DFT results

KAlSe2O8 (space group C2/m) was studied in GGA-PBEsol, where its elastic-constant Debye temperature TD equals 357.7 K.
BaZnPH (space group P3m1) was studied in GGA-PBEsol, where its elastic-constant Debye temperature TD equals 346.8 K.
Ga3InAs2Sb2 (space group Pmm2, No. 25) was studied in PET-OMAD-S (machine-learned potential), where its elastic-constant Debye temperature TD equals 244.9 K.
Within MACE-MPA-0 (machine-learned potential), intermetallic CoNi7 (space group Cmmm, No. 65) is found to have an elastic-constant Debye temperature TD of 505.5 K.